- Mn substituting for Mo at the coincidence interface of tetragonal MoSi₂(110) with O-terminated α-quartz SiO₂(0001), most favorable segregation site, 1 solute per 1.59 nm², supercell with 9:7 surface cells, rotation angle 19°, in-plane strains in SiO₂ of 4.4% and 4%: DFT (r2SCAN) (remark: an idealized interface, with no sites tried inside the SiO2; the partner has distorted) shortest Mn–Si interatomic distance involving the solute 2.51 Å, shortest Mn–O interatomic distance involving the solute 2.61 Å, shortest Mn–Mo interatomic distance involving the solute 2.69 Å, Bader charge of the manganese solute 0.65 e, atomic magnetic moment of the Mn solute, Hirshfeld partitioning 3.57 μ_B, V_Vor(Mn solute) 16.7 Å3